{"formula": "amorphous In-Ga-O with In:Ga = 1:2", "case": "In atom (bonded to 5 O at 2.06 to 2.34 Å), melt-quench model no. 1, without defects", "xc": "r2SCAN meta-GGA", "remark": "such values missed their lab check, which had only other elements; a learned potential made the glass", "C_Q(¹¹⁵In) [MHz]": -171, "asymmetry ηQ of the quadrupole coupling tensor": 0.43}